Computed values

* CsLiSnN2 in P-4m2, +1% biaxial strain in the (001) plane, other dimensions held: PBE0@PBE theoretical energy gap 2.1 eV
* CuPt-ordered InP0.5As0.5, -1% uniaxial strain along [0001]: DFT (PBEsol) (remark: doubtful: the gap is so narrow that the bands may be crossed or inverted) theoretical energy gap 0.1 eV